{"formula": "MoSbO4", "sg": "Pna2_1", "case": "u: 1.3, j: 0.3, bands: r2scan, kelvin: 600", "xc": "r²SCAN+DMFT on the frontier bands at 600 K with U = 1.3 eV, paramagnetic", "paramagnet's lasting local moment along one axis by DMFT on the frontier bands [μB]": 1}